## Al2GaAs3 (space group I-4m2, #119), ε_biax = +1% in the (110) plane
GFN1-xTB (tight binding) results
total energy per atom referenced to zero strain: 1.100 meV atom⁻¹
⟨σ∥⟩ (tension positive): 0.769 GPa

## ZrWC2 (space group P-6m2), +1% biaxial strain in the (0001) plane
GGA-PBEsol results
density of states N(E) averaged over approximately EF ± 0.2 eV: 0.643 states/eV per atom
Fermi velocity averaged over the Fermi surface: 3.024 10⁵ m/s
total energy per atom referenced to zero strain: 4.251 meV atom⁻¹
⟨σ∥⟩ (tension positive): 5.784 GPa

## Ta2MoSe8 (space group Cmmm, #65)
PET-OMAD-S (machine-learned potential) results
bulk modulus: 74 GPa

## MoVC2 (space group Pmma), +0.5% biaxial strain in the (010) plane
GGA-PBE results
maximum first-shell V–neighbour separation r_max: 2.155 Å
lattice strain Δd/d0 of the (010) planes: -0.303 %